Computed values

missing O atom near the interface of amorphous ZrO₂ with amorphous Al₂O₃, 5.7 Å into the amorphous ZrO2 from interface 1, at a site bonded to 3 Zr, Fermi level at the VBM of amorphous ZrO2, against O2 molecules | r2SCAN (remark: one site in one model; a lower structure may be missing; not checked against measurements) | formation energy (charge +2): -0.91 eV
molecular O₂ trapped interstitially in an amorphous In/Ga/Zn oxide, In:Ga:Zn = 1:1:4, mean over sites beside voids, Fermi level at the conduction band minimum, against O2 gas | DD-PBE0 (remark: a learned potential made the glass; not checked against measurements, and a related check on crystals missed; without dispersion) | formation energy (charge 0): 1.00 eV | formation energy (charge -1): -0.25 eV | formation energy (charge -2): -0.99 eV